Computed values

Task: estimate the r2SCAN result for S at the Σ5 (310)/[001] symmetric tilt GB in body-centred cubic W (A = 0.79 nm² per solute) (remark: this method missed its lab check).
Answer: minimum segregation energy over all sites, relative to a substitutional site in bulk W (negative if bound) -3.02 eV